Computed values

| crystal | space group | system | method | result |
|---|---|---|---|---|
| Ca$_2$H | R-3m | no spin | r2SCAN meta-GGA | crystallographic density D$_x$ 1.77 g/cm^3; cohesive energy E$_c$ 2.31 eV atom⁻¹; Fermi-level density of states 0.77 per eV per atom |
| protactinium monocarbide | Fm-3m | - | r2SCAN meta-GGA | crystallographic density D$_x$ 12.27 g/cm^3; formation energy ΔE$_{cp}$ relative to the most competing phases -52 meV atom⁻¹; cohesive energy E$_c$ 7.57 eV atom⁻¹; Fermi-level density of states 0.77 per eV per atom |
| filled skutterudite CaOs4Sb12 | Im-3 | - | r2SCAN meta-GGA | crystallographic density D$_x$ 9.13 g/cm^3; formation energy ΔE$_{cp}$ relative to the most competing phases 5 meV atom⁻¹; cohesive energy E$_c$ 4.00 eV atom⁻¹; Fermi-level density of states 0.97 per eV per atom |
| GaZnAgTe$_3$ | C222$_1$ | - | r²SCAN+rVV10 | crystallographic density D$_x$ 5.88 g/cm^3; formation energy ΔE$_{cp}$ relative to the most competing phases 8 meV atom⁻¹; cohesive energy E$_c$ 2.94 eV atom⁻¹ |